Within rev-vdW-DF2, the band of the O-H stretch of hydrogen-bonded OH bonded to Si (one mode per cell) at the reacting site before the step O-HfCl2(OH)* + H2O → O-HfCl(OH)2* + HCl (earlier: HfCl4 binds at O-H and loses Cl as HCl, then H2O replaces the grafted group's Cl with OH, releasing HCl) on SiO₂(101) (α-cristobalite, 4.9 single silanols/nm²) (1.6 nm² cell) (remark: not checked against measurements) is found to have an out-of-plane IR intensity per cell of 260 km/mol.